Calculated properties

compound; system; theory; remark; excess stress per face along the cell's 5.04 Å edge (positive if tensile) [N/m]
vacuum-separated HfO2 (001) slab containing 6 cation planes and constructed from the tetragonal structure (space group P42/nmc); Miller indices referred to a 3.6 × 3.6 × 5.2 Å cell, 1 HCl adsorbed per 25 Å² surface cell on each side; r2SCAN+rVV10; "not checked against measurements; the film left that phase as it relaxed, and what it became depends on the search"; -3.96